Within DFT-PBEsol, Ag2MgSnSTe3 in Cc is found to have a compression modulus of 42 GPa.
trigonal K1 Nb3 O9 Rb2 in P3m1, No. 156 was studied in DFT-PBEsol, where its volume per atom equals 13 Å^3/atom.
rhombohedral Ga2 Mg3 O6 in R3m, No. 160 was studied in DFT-r2SCAN, where its volume per atom equals 11 Å^3/atom.
tetragonal Cu1 Ga2 Sc4 Zn1 in P4/mmm, No. 123 was studied in SevenNet-0 (machine-learned potential), where its VRH shear modulus G equals 15.82 GPa, its E_Hill equals 44.62 GPa, its elastic stiffness c11 equals 109.6 GPa, its elastic stiffness c12 equals 61.65 GPa, its elastic stiffness c13 equals 76.82 GPa and its elastic stiffness c33 equals 93.85 GPa.
Within rev-vdW-DF2, hexagonal Mo1 Se6 W2 in P-6m2, No. 187 (+1.5% (0001) biaxial strain) is found to have a volume per atom of 22 Å^3/atom.
Within SCAN+rVV10, rhombohedral Mg1 Pb4 S5 in R-3m, No. 166 is found to have an electron effective mass of 0.27 mₑ.
rhombohedral Co3 Ir1 Y2 in R-3m, No. 166 was studied in r2SCAN+rVV10, where its volume per atom equals 16 Å^3/atom.
Within DFT-PBEsol, tetragonal Ni1 W4 in I4/m, No. 87 is found to have a volume per atom of 15 Å^3/atom.
tetragonal Al2 Cu4 Mg1 Mn1 in P4/mmm, No. 123 was studied in DFT-PBEsol (remark: not the ground state), where its electronic density of states near the Fermi level (within about 0.4 eV) equals 0.341 states/eV per atom and its maximum local spin moment equals 3.273 μB.
rhombohedral Al1 Hf1 Mg1 O6 Sc1 in R3, No. 146 was studied in r2SCAN+rVV10, where its volume per atom equals 11 Å^3/atom.
Within MN12-L, hexagonal Pd2 Tl3 Y1 in P6/mmm, No. 191 is found to have an electronic density of states near the Fermi level (within about 0.2 eV) of 0.489 states/eV per atom.
Within DFT-HSE06, tetragonal Al1 Ni12 P3 in P4/mmm, No. 123 (at 12 GPa) is found to have a volume per atom of 10 Å^3/atom.
orthorhombic O2 S1 in Aea2, No. 41 (-2% uniaxial strain parallel to [010]) was studied in B1WC, where its computed minimum vertical band gap equals 5.021 eV.
Ca3VN3 in Cmcm was studied in GW (G₀W₀@HSE06), where its computed minimum vertical band gap equals 1.930 eV.
trigonal Hf4 S4 Se6 Sn1 in P3m1, No. 156 (+2% uniaxial strain parallel to [1-100]) was studied in r2SCAN+rVV10, where its volume per atom equals 25 Å^3/atom.
orthorhombic Ag3 P1 S4 in Pmn21, No. 31 (shear strain of +2.25% between the [001] and [010] directions) was studied in DFT-PBEsol, where its harmonic mean of the directional hole effective masses equals 0.783 mₑ, its energy relative to the unstrained structure equals 0.435 meV/atom and its shear stress equals 0.297 GPa.